r²SCAN predicts that ordered Hf0.25Ti0.75C [Pm-3m] has a bulk elastic modulus of 253 GPa. r2SCAN+U gives Sr3Mn2TiO9 [P-3m1] a bulk elastic modulus of 189 GPa. r2SCAN+U gives Sr2VO(AsO4)2 [Cc] a bulk elastic modulus of 95 GPa. r²SCAN predicts that La2Pd4P3 [I-4m2] has a bulk elastic modulus of 127 GPa.